Calculated properties

With AM05, we obtain for SnPb2MgSe2S2 in P21/m, no. 11 a mean electron effective mass of 0.24 electron masses. Calculations on the (0 1 0) surface of Cu4Pt7 in P-1, no. 2 (13.8 Å film) with DFT (PBEsol) yield a density of states within about 0.2 eV of the Fermi level of 1.016 states/eV per atom. Calculations on a neutral manganese vacancy defect in SnFeMnTa in F-43m, no. 216 (32-atom cell) with PBEsol+DMFT yield a largest lasting moment of a d shell in the paramagnet of 0.322 μB and a largest instantaneous moment of a d shell of 1.865 μB. With HSE06 hybrid DFT, we obtain for the (1 0 1) surface of Hf2La2O5Se2 in I4/mmm, no. 139 (4.0 Å film) a calculated smallest direct gap of 3.317 eV. With DFT (PBEsol), we obtain for CuCo3Nb2 in R-3m, no. 166 a density of states within about 0.4 eV of the Fermi level of 1.415 states/eV per atom. With DFT (PBEsol), we obtain for the (0 1 0) surface of Ga5NiPdSr in Imm2, no. 44 (7.1 Å film) a surface energy of 1.19 J/m². Calculations on Al4Rh2CoMn in I4mm, no. 107 with DFT (PBEsol) yield a net magnetic moment of 0.21 μB per atom. Calculations on Zn3BeS4 in P-43m, no. 215 with SCAN+rVV10 yield a hole mass (harmonic mean over directions) of 0.473 m_e. With DFT (PBEsol), we obtain for In6Pd in P4/mmm, no. 123 a density of states within about 0.4 eV of the Fermi level of 0.454 states/eV per atom. Calculations on a silicon dopant on an aluminum site (site 2 of 3) in Al3InN2P2 in P3m1, no. 156 (1 in 12) with DFT (PBEsol) yield a substitution energy of 2.02 eV. With DFT (PBEsol), we obtain for a rhodium dopant on a calcium site in cubic calcium metasilicate perovskite in Pm-3m, no. 221 (1 in 8) a substitution energy of 9.49 eV. With optB88-vdW, we obtain for C54 TiSi2 in Fddd (remark: doubtful: it includes the strain energy of another functional's geometry) a formation energy of -0.41 eV per atom. In experiments on TiSi2 (Fddd), the formation enthalpy is -42.9 kcal/mol (orthorhombic).